First-principles data

Compound & Space group & Case & Theory & Remark & Result \\
\hline
ScZrSi & P4/nmm & - & r²SCAN & - & lattice parameter a 4.060 Å; unit-cell edge length c 7.463 Å \\
Ge$_2$N$_8$SiSn$_3$ & R3m, no. 160 & neutral germanium vacancy defect (6-fold site), 56 atoms per supercell & r²SCAN & doubtful: the moment doesn't fit the electron count, so bands are partly filled on this k-mesh & total magnetic moment per cell 3.75 μB; maximum spin magnetic moment on a single atom 0.550 μB \\
BaLuNiO$_5$Yb & Imm2, no. 44 & - & MACE-MPA-0 (machine-learned potential) & - & Voigt–Reuss–Hill shear modulus 50.00 GPa; isotropic Young's modulus in the Voigt–Reuss–Hill (VRH) scheme 131.8 GPa; highest Gamma-point phonon wavenumber of the calculated cell 592.3 1/cm; enthalpy of mixing ΔH$_{mix}$ from the Immm end members BaYb$_2$NiO$_5$ and BaLu$_2$NiO$_5$ -28.92 meV atom⁻¹; Hill-averaged Poisson ratio 0.318; polycrystalline P-wave velocity 4.639 km s⁻¹ \\
Sc3HfPd4 & R-3m & (11-20) surface, 11.6 Å film & HSE06 & doubtful: it includes the strain energy of another functional's geometry & surface energy per unit area 1.3 J/m2 \\
O$_5$VY$_2$ & C2/c, no. 15 & - & PBEsol & - & maximum spin magnetic moment on a single atom 0.694 μB \\
NpIr2Si2 & P4/nmm & neutral Ir vacancy (4-fold site), 40-atom cell & PBEsol & not the ground state & DOS near E$_F$ (about ±0.4 eV) 1.647 states/eV per atom; spin polarisation in the vicinity of the Fermi level 67.53 %; total magnetic moment per cell 27.98 μB; maximum spin magnetic moment on a single atom 3.343 μB \\
C$_3$MoSiTa & Cm, no. 8 & - & r²SCAN & - & θ$_D$ from the mean sound velocity 485.8 K \\
C$_2$NbSc & P6$_3$/mmc, no. 194 & (11$\bar{2}$0) surface plane, film thickness 8.0 Å & PBEsol & - & E$_{vac}$ − E$_F$ 3.6 eV \\
Cl$_6$Mn$_2$Pb & P$\bar{3}$1m, no. 162 & (11$\bar{2}$0) surface plane, film thickness 12.9 Å & HISS & - & net magnetic moment μ 1.1 μB/atom \\
SZn & P3m1, no. 156 & substitutional bismuth impurity at the sulfur site (site 7 of 8), substitution level 1/24 & DD-RSH-CAM & - & calculated electronic gap between occupied and empty levels 0.000 eV \\
HfNbTa & P3m1, no. 156 & (11$\bar{2}$0) surface plane, film thickness 11.7 Å & r²SCAN & - & calculated E$_{gap}$ 0.0 eV \\
Ni$_3$Rh$_2$ & - & (001) film, roughly 13 Å in thickness, a {110} face of the cubic parent, outermost nickel substituted with cobalt & PBEsol+DMFT & - & max. long-lived d moment (PM state) 1.446 μB; largest instantaneous d-electron local moment 1.860 μB; quasiparticle mass renormalisation 2.512 \\